Task: estimate the optB88-vdW//rev-vdW-DF2 result for CF₂O* dissociation to CFO* + F* at the (211) surface of rhodium (remark: the same calculation in rev-vdW-DF2 missed its lab check).
Answer: activation barrier from the adsorbed reactant 0.21 eV and energy of the transition state relative to the gas-phase reactant -0.70 eV

Q: What does rev-vdW-DF2 give for the band of the antisymmetric N-C stretch of CH3 bonded to N (mixed with the skeletal bend at Si bonded to C and three N; 2 modes per cell) at the reacting site after the step N-H* + SiMe2(NMe2)2 → N-SiMe(NMe2)2* + CH4 on β-Si₃N₄(0001) with NH₂ and NH coverages of 6.0 and 6.0 nm⁻² (cell area 1.5 nm²) (remark: the product may have lower forms)?
A: The mean length of the stretching bonds is 1.453 Å.

Q: What does r²SCAN give for an O atom (bonded to 1 In and 3 Zn; 3.48 Å from the defect) at interstitial H (charge +1; as a hydroxyl; nearest metals Zn at 2.4 Å, In at 2.6 Å, In at 2.7 Å, Zn at 2.9 Å and Zn at 3.0 Å) in amorphous InGaZnO4 (cooled at 3 K/ps) (remark: not checked against measurements; a learned potential made the glass; without the cell's charged background, about 0.2 eV higher per unit of positive charge; with the core hole its sign may differ)?
A: The initial-state O 1s binding-energy shift (relative to its element's mean in the defect-free film) is -0.32 eV and the initial-state O 1s binding-energy shift (relative to the same atom without the defect) is 0.06 eV.

Q: What does B3LYP-D4/C-PCM with 12 explicit outer waters give for [Co(C₂H₃N)(H₂O)₅]²⁺(aq) (octahedral, quartet, ligand bound by 1 N; ligand, in any protonation state: acetonitrile)?
A: The mean bond length from Co to the ligand's N is 2.098 Å, the mean bond length from Co to water is 2.142 Å, the number of hydrogen bonds donated to the outer waters is 9 and the number of hydrogen bonds accepted from the outer waters is 4.

Task: estimate the r²SCAN-D4//ωB97X-D3(BJ) result for gaseous SCl2 (name: sulfur dichloride) (remark: this method's mean absolute error is over its lab check's limit).
Answer: adiabatic electron affinity 2.27 eV

Task: estimate the r²SCAN+rVV10 result for a free-standing HfO₂ slab (parent phase: polar orthorhombic Pca21, orientation: (101), cation layers: 8) (polar axis along c, 3 H₂O adsorbed on each surface per 36 Å² cell) (remark: not checked against measurements; it may have no barrier to the lower form; only metastable).
Answer: change from the bulk in the spacing between cation layers 7 and 8 (counted from the polarization's positive face) 2.7 %

Q: What does r²SCAN ΔSCF on r²SCAN+rVV10 geometries give for a surface Al atom (bonded to 5 O, and to N of the adsorbate; 1.9 Å below the adsorbate-free surface's top heavy atom) beside intact adsorbed pyridine on am-Al₂O₃ with a surface OH concentration of 7.2 per nm² (coverage = 0.90/nm2) (remark: one small patch, and a learned potential made the glass; the surface is metastable, as it has a lower form)?
A: The core-level Al 2p3/2 binding-energy shift (relative to the substrate's own line) is 0.48 eV, the initial-state part of the Al 2p3/2 shift (relative to the substrate's own line) is 0.45 eV and the final-state (screening) part of the Al 2p3/2 shift (relative to the substrate's own line) is 0.03 eV.

Task: estimate the harmonic transition-state theory on r²SCAN+rVV10//rev-vdW-DF2 result for the decomposition of adsorbed Al(N(CH₃)₂)2I to adsorbed Al(N(CH₃)₂)2 and adsorbed I on Al₃Sc(111) terminated by both Al and Sc (remark: the same calculation in rev-vdW-DF2 missed its lab check on barriers; no saddle, as the path falls straight to the products).
Answer: log10 of the backward rate constant in s⁻¹ (300 °C, per site at unit coverages) 9.6 and log10 of the reaction probability per collision from the gas (300 °C) 0.0

Task: estimate the r²SCAN+rVV10 result for an N atom (bonded to 2 C, and to Al and Ru of the surface) of intact adsorbed pyridine on bare RuAl(110) (coverage 1.00 per nm²).
Answer: shortest bond length N-C 1.40 Å, longest bond length N-C 1.44 Å, bond length N-Al (to the surface) 2.10 Å, bond length N-Ru (to the surface) 2.19 Å and height above the adsorbate-free surface's top heavy atom 1.6 Å

Task: estimate the PBEsol result for the band of the wag of NH2 bonded to Ga (mixed with the torsion of NH3 bonded to Ga; the 2nd highest in wavenumber of 3 such; 3 modes per cell) on GaN(0001) with NH₂ and NH₃ coadsorbed in a 3:1 ratio and occupying all top-layer Ga sites (cell area 1.0 nm²) (remark: not checked against measurements; the slab has an unscreened polarization field).
Answer: infrared intensity (per cell, field normal to the surface) 6.5 km/mol

Q: What does transition-state theory on rev-vdW-DF2//r²SCAN+rVV10 give for the reaction Si2H6(g) → SiH3* + SiH3* (dissociative adsorption) at the two atoms of the upper terrace's last dimer (bare Si and bare Si) on otherwise H-saturated Si(001)(2×1) containing rebonded SB steps (4.73 nm² surface cell) (remark: r2SCAN+rVV10 missed its lab check on barriers)?
A: The log10 of the rate constant of crossing the barrier in s⁻¹ (from the adsorbed state, 800 °C) is 10.2.

Q: What does transition-state theory on optB88-vdW//r²SCAN+rVV10 give for (benzene)(1,3-cyclohexadiene)ruthenium adsorbed on amorphous Ta₂O₅ film surface with an areal OH density of 4.7/nm² (1.27 nm² supercell) (remark: not checked against measurements; one patch of a glass that a learned potential made; the slab has a lower form)?
A: The Arrhenius activation energy of molecular desorption (250 °C) is 1.26 eV, the log10 of the rate constant of molecular desorption in s⁻¹ (150 °C) is 3.0, the log10 of the rate constant of molecular desorption in s⁻¹ (250 °C) is 5.9, the log10 of the rate constant of molecular desorption in s⁻¹ (350 °C) is 7.9 and the log10 of the rate constant of molecular desorption in s⁻¹ (450 °C) is 9.3.

Task: estimate the r²SCAN result for a single N-for-O substitution in an amorphous oxide with cation composition In:Ga:Zn = 10:1:1 (site: O, original coordination: 4 In (2.15, 2.15, 2.21, 2.21 Å)) (remark: a learned potential made the glass; not checked against measurements, and a related check on crystals missed; a single hole may be bound too weakly; one site in one model).
Answer: effective correlation energy U 0.30 eV

Q: What does r²SCAN give for iron on a zinc site at an I2-type (0001) stacking fault in hexagonal ZnO in P6₃mc, No. 186 (q = +1) (remark: not checked against measurements)?
A: The segregation energy (on the site nearest the fault plane, negative if bound, from the side of the polar fault on which the guest's energy is lower) is 0.106 eV and the segregation energy (on the lowest site near the fault, negative if bound, from the side of the polar fault on which the guest's energy is lower) is 0.003 eV.

Task: estimate the r²SCAN+rVV10 result for single Sn atom on suspended h-BN monolayer with a tetravacancy centred on one N whose 6 edge atoms are substituted by O (remark: not checked against measurements; assumes that the spin changes freely).
Answer: barrier to pass through the sheet from where it lands 1.26 eV

Task: estimate the transition-state theory on optB88-vdW//r²SCAN+rVV10 result for WCl5 adsorbed on a full inhibitor layer of aniline (bound by aniline → C6H6N* + ½ H2; 4.5 per nm²) on bare TiN(100) (1.78 nm² cell) (remark: not checked against measurements; its electronic state is in doubt; the adsorbed precursor is ionized, so this holds only at about one per cell; with estimated vibrations).
Answer: Arrhenius activation energy of molecular desorption (400 °C) 0.74 eV, log10 of the rate constant of molecular desorption in s⁻¹ (250 °C) 9.8, log10 of the rate constant of molecular desorption in s⁻¹ (400 °C) 11.5 and log10 of the rate constant of molecular desorption in s⁻¹ (550 °C) 12.4

Q: What does LC-ωPBE-D3(BJ)/SMD//B3LYP-D4 give for aqueous-phase Si–O bond scission by HF in the Si model cluster SiH₂(SiH₃)-OH (plus 3 explicit H2O, etchant conc. 1 M, proceeding associatively) (remark: this method missed its lab check; the change with temperature is unreliable)?
A: The log10 of the Eyring rate per bond in s⁻¹ (80 °C, 1 mol/L of etchant) is 3.0.

Q: What does r²SCAN+rVV10 give for the reaction Ge2H6(g) → GeH3* + GeH3* (dissociative adsorption) at the two atoms of one dimer (bare Si and bare Si) on otherwise H-covered Si(001)-2×1, with one Ge atom in the nearest like top site that isn't bonded to the site (2.36 nm² cell)?
A: The zero-point correction to the adsorption energy before reaction is 0.01 eV and the zero-point correction to the reaction energy (from the separated reactants to the product) is 0.04 eV.

Q: What does HSE06 on r²SCAN+rVV10 geometries give for a bilayer of WSSe (S-W-Se from the bottom) on MoSSe (S-Mo-Se from the bottom) in AbA BcB stacking (atomic planes listed from the bottom, A/B/C for anions, layers strained to share one in-plane unit cell) (remark: not checked against measurements)?
A: The valence band maximum relative to the vacuum above (at Γ) is -4.863 eV, the share of the valence band maximum on layer 1 from the bottom is 74 %, the share of the valence band maximum on layer 2 from the bottom is 26 %, the conduction band minimum relative to the vacuum above (at K) is -3.261 eV, the share of the conduction band minimum on layer 1 from the bottom is 0.00 % and the share of the conduction band minimum on layer 2 from the bottom is 100 %.

Task: estimate the r²SCAN+rVV10 result for Sn_6 on the α-cristobalite SiO₂(101) surface, surface F concentration 4.9 nm⁻² (most stable of the structures adsorbed flat) (remark: the flat form isn't level).
Answer: shortest Sn-Sn distance within the cluster 2.73 Å, shortest distance to a surface F atom 3.24 Å, net Bader charge on the cluster 0.16 e, net Hirshfeld spin moment on the cluster 0.0 μB and adhesion energy against the free cluster frozen in this shape (positive if bound) 0.63 eV

Q: What does rev-vdW-DF2 give for the reaction MoO2Br2* → MoO2Br* + Br* on Mo(110) precovered with 14.3 Zn per nm² (1.12 nm² cell) (remark: the barrier may be far too high, as the path may not begin at the reactant's lowest pose; DFT didn't follow the whole path)?
A: The Mo-Br distance in the transition state (breaking bond) is 2.57 Å, the magnitude of the transition state's imaginary frequency (rigid slab) is 57 cm-1, the net Bader charge on the adsorbate in the transition state is -0.79 e and the zero-point correction to the forward barrier is -0.01 eV.

Q: What does DD-PBE0 give for one N atom replacing one O atom in amorphous In-Ga oxide (In:Ga atomic ratio 1:1) (O site, d(O–Ga) = 1.82, 2.01 Å and d(O–In) = 2.16, 2.20 Å in the defect-free cell, EF = E_CBM, chemical potentials from ½N₂ and ½O₂) (remark: a learned potential made the glass; not checked against measurements, and a related check on crystals missed; a single hole may be bound too weakly; one site in one model)?
A: The formation energy (charge 0) is 4.80 eV.

Task: estimate the HSE06 on r²SCAN+rVV10 geometries result for the α-PbO₂ form of TiO₂ co-doped on the Ti sublattice with 1 In and 1 P per 8 formula units (space group P1, fully optimized lattice, most stable atomic arrangement found) (remark: not checked against measurements; the α-PbO2-type cell's phonons weren't tested).
Answer: calculated band gap 4.31 eV

Task: estimate the r²SCAN result for a Zn atom (neighbours O at 1.89, 1.93 and 1.97 Å; nearest metal Zn at 2.77 Å; 2.26 Å from the defect) at an O vacancy (charge +1; the missing O was bonded to 2 In and 2 Zn; nearest metals In at 2.0 Å, Zn at 2.3 Å, Zn at 2.5 Å, In at 2.7 Å and Zn at 3.2 Å) in indium zinc oxide (amorphous, 1 In per 2 Zn) (remark: a learned potential made the glass; it may ionize in a larger cell; this form is never the stable one in HSE06).
Answer: net s spin on the atom (in its PAW sphere) 0.020 electrons, net p spin on the atom (in its PAW sphere) 0.030 electrons and net d spin on the atom (in its PAW sphere) 0.011 electrons